Compound & Symmetry & Theory & Cell volume per atom [Å³/atom] \\
\hline
V₄MoSn & Amm2 & MACE-MPA-0 (machine-learned potential) & 15.0 \\
SrHg₂InSb & C2/m & r²SCAN & 28.4 \\
CaYAl₂Si₂ & C2/m & r2SCAN+SOC & 21.2 \\
Ca₄CdHg₃Ge₄ & I4̄2m & SG4 & 23.3 \\